compound; space group; system; theory; remark; result
SnAg3Pt4; I4/mmm, #139; +2.4% biaxial strain in (110), no Poisson relaxation; r²SCAN; doubtful: the k-mesh, or the interpolation on it, may be too coarse; density of states within about 0.2 eV of the Fermi level 0.350 states/eV per atom
NiNb2Sb; P21/m, #11; cell parameters taken from Nb2NiAs; r²SCAN; -; "density of states within about 0.2 eV of the Fermi level 0.574 states/eV per atom; shear modulus (Hill average) 73.80 GPa; Young's modulus (Hill average) 203.7 GPa; Poisson's ratio (Hill average) 0.380; longitudinal speed of sound in a polycrystal 6.203 km/s; transverse speed of sound in a polycrystal 2.731 km/s"
InAg; Pm-3m, #221; -; PBEsol; -; "density of states within about 0.2 eV of the Fermi level 0.392 states/eV per atom; mean Fermi velocity 11.75 10⁵ m/s; energy relative to the P4mm structure 21.58 meV/atom"
ZnGaRu4Sc2; P4/mmm, #123; -; r²SCAN; -; density of states within about 0.2 eV of the Fermi level 1.052 states/eV per atom